hexagonal La3ZnAlS7 (#173) was studied in r2SCAN, where its electron density of states mass equals 2.3 m_e, its effective density of conduction states at 300 K equals 9e+19 per cm³, its distance to the next conduction band equals 0.14 eV, its hole mass equals 1.4 m_e, its hole density of states mass equals 2.0 m_e and its effective density of valence states at 300 K equals 6.8e+19 per cm³. monoclinic C2H8N10 (#14) was studied in r2SCAN+rVV10, where its electron density of states mass equals 5.5 m_e, its effective density of conduction states at 300 K equals 3.2e+20 per cm³, its distance to the next conduction band equals 0.00 eV, its hole mass equals 6.8 m_e, its hole density of states mass equals 7.2 m_e and its effective density of valence states at 300 K equals 4.9e+20 per cm³. Within r2SCAN, monoclinic Ba2B5O9(OH) (#14) is found to have an electron density of states mass of 0.74 m_e, an effective density of conduction states at 300 K of 1.6e+19 per cm³, a distance to the next conduction band of 0.29 eV, a hole mass of 19 m_e, a hole density of states mass of 16 m_e and an effective density of valence states at 300 K of 1.6e+21 per cm³. Within r2SCAN, monoclinic RbTlMoO4 (#11) is found to have an electron density of states mass of 2.6 m_e, an effective density of conduction states at 300 K of 1e+20 per cm³, a distance to the next conduction band of 0.11 eV, a hole mass of 1.4 m_e, a hole density of states mass of 2.1 m_e and an effective density of valence states at 300 K of 7.7e+19 per cm³. orthorhombic SrPdP2O7 (#74) was studied in r2SCAN, where its electron density of states mass equals 7.3 m_e, its effective density of conduction states at 300 K equals 4.9e+20 per cm³, its distance to the next conduction band equals 0.18 eV, its hole mass equals 0.99 m_e, its hole density of states mass equals 6.0 m_e and its effective density of valence states at 300 K equals 3.7e+20 per cm³. orthorhombic Ba3PdAs2 (#62) was studied in r2SCAN+rVV10, where its electron density of states mass equals 0.64 m_e, its effective density of conduction states at 300 K equals 1.3e+19 per cm³, its distance to the next conduction band equals 0.04 eV, its hole mass equals 0.65 m_e, its hole density of states mass equals 2.0 m_e and its effective density of valence states at 300 K equals 7.1e+19 per cm³. Within r2SCAN+U, monoclinic LiMn(SO4)(OH) (#14) is found to have an electron density of states mass of 0.57 m_e, an effective density of conduction states at 300 K of 1.1e+19 per cm³, a distance to the next conduction band of its spin of 0.47 eV, a hole mass of 14 m_e, a hole density of states mass of 13 m_e and an effective density of valence states at 300 K of 1.2e+21 per cm³. sanbornite (BaSi2O5) was studied in r2SCAN, where its electron density of states mass equals 0.48 m_e, its effective density of conduction states at 300 K equals 8.5e+18 per cm³, its distance to the next conduction band equals 0.73 eV, its hole mass equals 4.2 m_e, its hole density of states mass equals 8.1 m_e and its effective density of valence states at 300 K equals 5.8e+20 per cm³. Within r2SCAN+U+rVV10, FeSO3·3H2O (P21/c) is found to have an electron density of states mass of 24 m_e, an effective density of conduction states at 300 K of 3e+21 per cm³, a distance to the next conduction band of its spin of 0.05 eV, a hole density of states mass of 18 m_e, an effective density of valence states at 300 K of 2e+21 per cm³ and a distance to the next valence band of its spin of 0.13 eV. Within r2SCAN+rVV10, Rb3K3PuBr8 (R-3m) is found to have an electron density of states mass of 0.38 m_e, an effective density of conduction states at 300 K of 5.9e+18 per cm³, a distance to the next conduction band of its spin of 0.43 eV, a hole density of states mass of 23 m_e, an effective density of valence states at 300 K of 2.7e+21 per cm³ and a distance to the next valence band of its spin of 0.00 eV. monoclinic Ag2PbMnF8 (#10) was studied in r2SCAN+U, where its electron density of states mass equals 6.0 m_e, its effective density of conduction states at 300 K equals 3.7e+20 per cm³, its distance to the next conduction band of its spin equals 0.20 eV, its hole mass equals 9.7 m_e, its hole density of states mass equals 12 m_e and its effective density of valence states at 300 K equals 1e+21 per cm³. LuAgOTe (P4/nmm) was studied in r2SCAN, where its electron density of states mass equals 0.21 m_e, its effective density of conduction states at 300 K equals 2.4e+18 per cm³, its distance to the next conduction band equals 0.94 eV, its hole mass equals 0.48 m_e, its hole density of states mass equals 2.7 m_e and its effective density of valence states at 300 K equals 1.1e+20 per cm³. Within r2SCAN, monoclinic Na2CuF4 (#14) is found to have an electron density of states mass of 7.3 m_e, an effective density of conduction states at 300 K of 4.9e+20 per cm³, a distance to the next conduction band of its spin of 0.00 eV, a distance to the conduction bottom of the other spin of 2.60 eV, a hole mass of 11 m_e and a hole density of states mass of 9.5 m_e. Cs2PdTeS (Imm2) was studied in r2SCAN+rVV10, where its electron density of states mass equals 3.3 m_e, its effective density of conduction states at 300 K equals 1.5e+20 per cm³, its distance to the next conduction band equals 1.84 eV, its hole mass equals 1.3 m_e, its hole density of states mass equals 1.7 m_e and its effective density of valence states at 300 K equals 5.6e+19 per cm³. monoclinic C3H7N2O4PS (#14) was studied in r2SCAN+rVV10, where its electron density of states mass equals 7.8 m_e, its effective density of conduction states at 300 K equals 5.5e+20 per cm³, its distance to the next conduction band equals 0.00 eV, its hole mass equals 24 m_e, its hole density of states mass equals 20 m_e and its effective density of valence states at 300 K equals 2.2e+21 per cm³. Within r2SCAN+U, YbCoGaO4 (R3m) is found to have an electron density of states mass of 21 m_e, an effective density of conduction states at 300 K of 2.5e+21 per cm³, a distance to the next conduction band of its spin of 0.00 eV, a hole mass of 10 m_e, a hole density of states mass of 9.2 m_e and an effective density of valence states at 300 K of 6.9e+20 per cm³.